Computed values

According to DFT (r2SCAN), K2GeSi6O15 (space group #9) has an electron mass 12° off the ab-plane normal of 0.49 m0, an electron effective mass along the b axis of 0.50 m0 and an electron mass 12° off the a-axis of 0.51 m0.
According to DFT (r2SCAN), CaAc2HfO6 (space group P21/c) has a main component Vzz of the EFG tensor at Hf of 5.29 ×10²¹ V/m², an asymmetry parameter of the electric field gradient at Hf of 0.88, a Hf quadrupolar coupling constant CQ (absolute value) of 431 MHz and a highest-frequency Hf NQR line of 84.8 MHz.
According to DFT (r2SCAN), PtAl6Ge2 (space group #189) has a DOS at the Fermi level (SOC included) of 0.31 per eV per atom.
At the r2SCAN+U level, K2Cu(CO3)2 (space group Fdd2) shows a per-atom electron population of the occupied K(3p) states of 6.0, a potassium 3p band centre (filled states only, valence band top at zero) of -11.56 eV, a per-atom electron population of the occupied Cu(3d) states of 9.2, a copper 3d band centre (filled states only, valence band top at zero) of -3.46 eV, a per-atom electron population of the occupied C(2p) states of 1.4 and a carbon 2p band centre (filled states only, valence band top at zero) of -6.03 eV.
At the DFT (r2SCAN) level, Hf2Cu3Au (space group #99) shows a Drude plasma energy ħΩ_p of 3.27 eV, a Fermi-surface rms average of vF of 4.61 ×10⁵ m/s, an interconnect figure of merit ρλ of 22.3 ×10⁻¹⁶ Ω m², a lowest plasma frequency ωp of 2.61 eV, a maximum plasma frequency of 3.55 eV and a product of bulk resistivity and mean free path (ρ0λ) along the optimal axis of 19.0 ×10⁻¹⁶ Ω m².
At the r2SCAN shifted to the HSE06 gap level, Ba2TiO4 (barium orthotitanate) (space group #139) shows an E_onset (direct absorption, α = 1/μm) of 4.27 eV, a computed optical absorption onset relative to Eg of 0.98 eV, an E_onset (direct absorption, α = 10/μm) of 4.51 eV, an α at 589 nm (direct transitions only) of 0.00 per μm and a limiting efficiency of a 0.5-micrometre-thick solar cell based on the direct absorption spectrum of 0.7 %.
At the hybrid DFT (HSE06) level, YUS4 (space group C2/m) shows a computed Eg^dir of 2.37 eV.
At the hybrid DFT (HSE06) level, CuCdRhF6 (space group #102) shows a computed Eg^dir of 1.58 eV and a computed band gap with SOC of 1.52 eV.
According to r2SCAN+rVV10, Tl2SmErS4 (space group P2/m) has a hole effective mass perpendicular to the ab plane of 0.20 m0, a hole eff. mass (b direction) of 0.57 m0 and a hole effective mass along the a axis of 0.58 m0.
At the r2SCAN shifted to the HSE06 gap level, CuSeO4 (copper selenate) (space group #2) shows an index of refraction at 589 nm for light polarized 29° from the c-axis of 1.77, a refractive index at 589 nm in a direction 44° from the a axis of 1.78 and a refractive index at 589 nm for light polarized at 39° to b of 1.92.
According to DFT (r2SCAN), SrIrPtGa2 (space group #129) has a mean Bader charge on strontium atoms of 1.43 e, a mean Bader charge on iridium atoms of -1.01 e, a mean Bader charge on platinum atoms of -1.41 e and a mean Bader charge on gallium atoms of 0.50 e.
According to DFT (r2SCAN), CaPt2In2 (space group #11) has a DOS at the Fermi level (SOC included) of 0.41 per eV per atom.
According to DFT (r2SCAN), Cu2AlSe2S (space group #9) has an enthalpy of formation of -0.63 eV per atom.
At the DFT (r2SCAN) level, VZn6 (space group Fm-3m) shows a main component Vzz of the EFG tensor at V of 0.00 ×10²¹ V/m², a main component Vzz of the EFG tensor at Zn of -8.45 ×10²¹ V/m², an asymmetry parameter of the electric field gradient at Zn of 0.52, a Zn quadrupolar coupling constant CQ (absolute value) of 24.9 MHz and a highest-frequency Zn NQR line of 7.14 MHz.
At the DFT (r2SCAN) level, AuSn3As2 (space group #71) shows an atomic volume of 23.5 A^3/atom.
According to hybrid DFT (HSE06), CsZnCl3 (space group C2/m) has a computed band gap of 6.05 eV.